Simulation summary

According to r2SCAN+rVV10, PbTi3O7 (001) deposited on Sb2Te3 (0001) has a work of interfacial separation of 0.326 J/m2, a minimum interfacial distance of 3.23 Å and an interface dipole potential of 0.318 eV.

At the r2SCAN+rVV10 level, P2O5 (100) deposited on Xe (110) shows a work of interfacial separation of 0.0699 J/m2, a minimum interfacial distance of 3.42 Å and an interface dipole potential of 0.0756 eV.

At the r2SCAN+rVV10 level, HoMg (111) deposited on TiSi2 (001) (Fddd), lattice match 3 shows a work of interfacial separation of 2.80 J/m2, a minimum interfacial distance of 2.62 Å and a work function of HoMg minus that of TiSi2 of -0.707 eV.

At the r2SCAN+rVV10 with HSE06 band edges level, SnO2 (100)/KZnF3 (110) shows a valence-band edge of SnO2 above that of KZnF3 of 1.26 eV and a conduction-band edge of SnO2 above that of KZnF3 of -2.27 eV.

According to DFT-r2SCAN, a rhombohedral Ti3N2(11-20) slab (space group R-3c) has a workfunction of 3.4 eV.

At the r2SCAN+rVV10 level, ThGe (100) deposited on Nb5Te4 (110), lattice match 2 shows a work of interfacial separation of 1.02 J/m2, a minimum interfacial distance of 2.90 Å and a work function of ThGe minus that of Nb5Te4 of -0.0666 eV.

At the r2SCAN+rVV10 with HSE06 band edges level, BP (100)/Ca4Sb2O (001), lattice match 2 shows a valence-band edge of BP above that of Ca4Sb2O of -0.0682 eV and a conduction-band edge of BP above that of Ca4Sb2O of 0.518 eV.

According to r2SCAN+rVV10 with HSE06 band edges, Bi2Se3O10 (11-1)/SnTe (100) has a valence-band edge of Bi2Se3O10 above that of SnTe of -3.84 eV and a conduction-band edge of Bi2Se3O10 above that of SnTe of 0.593 eV.